DFT results

Within rev-vdW-DF2, solid Ru(C5H6ClO2)3 (C5H6ClO2 has SMILES CC(=O)C(Cl)=C(C)[O-]) (hypothetical C2/c molecular crystal with 2 formula units in the primitive cell, packing taken from the Fe analog) is found to have a mean Ru-O bond length of 2.001 Å, a shortest intermolecular Cl-H contact of 2.68 Å, a shortest intermolecular H-H contact of 2.24 Å, a shortest intermolecular C-H contact of 2.84 Å and a shortest intermolecular Ru-C contact of 4.13 Å.